DFT results

With transition-state theory on optB88-vdW//r2SCAN+rVV10 (no better than guessing on published processes), we obtain for the initial uptake of (cyclopentadienyl)tris(dimethylamido)hafnium after the inhibitor 3-hexyne (100 Pa; a layer with a one-molecule gap in each cell wherever it stays) on clean copper (111) versus OH-terminated amorphous SiO2 (4.1 OH/nm²) (p_precursor = 10 Pa) (remark: r2SCAN+rVV10 missed its lab check on sticking probabilities; first steps on ideal surfaces, not a film's selectivity; one patch of a glass that a learned potential made; the slab has a lower form; this approach missed its lab check on selectivity; uptake on Cu(111) is rough) an orders of magnitude by which uptake on Cu(111) is faster than on SiO2 at 150 °C of -0.1, an orders of magnitude by which uptake on Cu(111) is faster than on SiO2 at 250 °C of -0.8 and an orders of magnitude by which uptake on Cu(111) is faster than on SiO2 at 350 °C of -1.6.